Task: estimate the r2SCAN result for RuNi2Co in I4/mmm (remark: doubtful: two programs disagree under PBEsol).
Answer: energy of mixing from CoNi3 and CoRu3 in the P4/mmm structure 165.3 meV/atom